Calculations on a fluorine atom occupying an oxygen lattice site in monoclinic hafnium dioxide [P2$_{1}$/c] (threefold O site, charge -1) with PBEsol (remark: sensitive to a small gap between the defect's levels) yield an on-site spring constant k$_{min}$ of fluorine in the most compliant direction of 3.3 eV/Å², a middle eigenvalue of the on-site force-constant matrix of F of 8.4 eV/Å² and a maximum principal value of the onsite force-constant tensor Φ$_{ii}$ of the fluorine atom of 14.5 eV/Å².

Calculations on fluorine in an interstitial position in 3C-carborundum (charge -1) with r²SCAN yield a F self-force constant (same in all directions) of 14.8 eV/Å².

With PBEsol, we obtain for a fluorine substitutional in diamond (carbon) (charge -1, 2 unpaired electrons) (remark: from a small supercell, whose images affect the defect strongly) an on-site spring constant k$_{min}$ of fluorine in the most compliant direction of 9.6 eV/Å², a middle eigenvalue of the on-site force-constant matrix of F of 9.6 eV/Å² and a maximum principal value of the onsite force-constant tensor Φ$_{ii}$ of the fluorine atom of 41.6 eV/Å².

Calculations on a fluorine atom occupying an oxygen lattice site in wurtzite beryllium monoxide [P6$_{3}$mc] (charge +1) with r²SCAN yield an on-site spring constant k$_{min}$ of fluorine in the most compliant direction of 8.2 eV/Å², a middle eigenvalue of the on-site force-constant matrix of F of 8.5 eV/Å² and a maximum principal value of the onsite force-constant tensor Φ$_{ii}$ of the fluorine atom of 8.5 eV/Å².

With PBEsol, we obtain for fluorine in an interstitial position in alpha-aluminium oxide [R$\bar{3}$c] (charge -1) an on-site spring constant k$_{min}$ of fluorine in the most compliant direction of 13.3 eV/Å², a middle eigenvalue of the on-site force-constant matrix of F of 13.3 eV/Å² and a maximum principal value of the onsite force-constant tensor Φ$_{ii}$ of the fluorine atom of 27.5 eV/Å².

Calculations on a fluorine atom occupying a phosphorus lattice site in indium monophosphide (charge +2, F relaxed off the site) with PBEsol (remark: rough, as an atom is too loosely held to be harmonic) yield an on-site spring constant k$_{min}$ of fluorine in the most compliant direction of 1.1 eV/Å², a middle eigenvalue of the on-site force-constant matrix of F of 2.5 eV/Å² and a maximum principal value of the onsite force-constant tensor Φ$_{ii}$ of the fluorine atom of 5.5 eV/Å².

Calculations on a fluorine atom occupying an oxygen lattice site in bixbyite indium sesquioxide (charge +1) with r²SCAN yield an on-site spring constant k$_{min}$ of fluorine in the most compliant direction of 3.5 eV/Å², a middle eigenvalue of the on-site force-constant matrix of F of 4.6 eV/Å² and a maximum principal value of the onsite force-constant tensor Φ$_{ii}$ of the fluorine atom of 9.3 eV/Å².